Compound	Symmetry	Case	Method	Mean lateral strain ε_lat [%]
w-AlN	-	-4.5% uniaxial strain along [11-20]	DFT (PBE)	1.023
InV₂C	P6₃/mmc	-1.5% uniaxial strain along [1-100]	DFT (PBEsol)	0.351
BiVS4	P-6m2	+2.4% uniaxial strain along [11-20]	PBE+D3(BJ)	-1.199
CoRuAl2	P4/mmm	+1.5% uniaxial strain along [001]	DFT (PBEsol)	-0.458
InS	I4/mcm	-0.75% uniaxial strain along [001]	DFT (PBE)	0.184
ZnGaInO₄	R3m	-0.5% uniaxial strain along [0001]	DFT (PBEsol)	0.161
Pt4AgCuIn2	P4/mmm	-3% uniaxial strain along [110]	DFT-LDA	1.000
Zn₂HgCd₅Se₈	P3m1	+1% uniaxial strain along [0001]	DFT (PBE)	-0.301
CSi₅N₈	I-4	-1% uniaxial strain along [001]	DFT (PBEsol)	0.319
Co₆FeMn	P4/mmm	-1.6% uniaxial strain along [110]	DFT-LDA	0.378
MnSrSbF	P4/nmm	+1.5% uniaxial strain along [001]	DFT (PBEsol)	-0.487
tetragonal CuI	-	+2% uniaxial strain along [110]	PBE+D3(BJ)	-0.892
TiAl₄C₄	P-3m1	+3% uniaxial strain along [1-100]	DFT (PBE)	-0.726
Sc2In3GaN6	P4mm	+1.2% uniaxial strain along [001]	DFT (PBE)	-0.341
PdAgCo₂	P-6m2	+1.6% uniaxial strain along [1-100]	DFT (PBE)	-0.485
2H-WSe₂	-	-1% uniaxial strain along [1-100]	PBE+D3(BJ)	0.172
ordered Hf₀.₅Ti₀.₅O₂	I-4m2	+2% uniaxial strain along [001]	DFT (PBEsol)	-0.613
TiW3C2N2	P3m1	+1.6% uniaxial strain along [1-100]	DFT (PBEsol)	-0.362
8H-SiC	-	-1.5% uniaxial strain along [11-20]	DFT (PBE)	0.213
Ti2Mo2CN3	P3m1	-0.5% uniaxial strain along [0001]	DFT (PBE)	0.121
TiS	P63/mmc	-0.5% uniaxial strain along [0001]	DFT (PBE)	0.170
BaSrNBr	R3m	+2.4% uniaxial strain along [0001]	DFT (PBEsol)	-0.588
CoMnS₂	R-3m	-1% uniaxial strain along [0001]	DFT (PBEsol)	0.304
Cr₂WTiC₂	P4mm	+1.5% uniaxial strain along [110]	DFT (PBEsol)	-0.268
CuPt-ordered In₀.₅Al₀.₅P	-	+1.5% uniaxial strain along [11-20]	DFT (PBE)	-0.386
VAu₄O₄	I-42m	+2% uniaxial strain along [001]	DFT (PBEsol)	-0.767
Nb₂Si₃C₅	R3m	+1% uniaxial strain along [0001]	DFT (PBEsol)	-0.216
In₂Zn	I4/mcm	+2.4% uniaxial strain along [001]	DFT (PBE)	-0.637
GaSb	I-4m2	-2.25% uniaxial strain along [110]	DFT (PBEsol)	0.534
AlB₅N₆	P3m1	-1% uniaxial strain along [1-100]	DFT (PBE)	0.128
Pb3LaTa3O12	R3m	-1% uniaxial strain along [0001]	DFT (PBEsol)	0.267
Al3NO3	R-3m	-1% uniaxial strain along [0001]	DFT (PBEsol)	0.178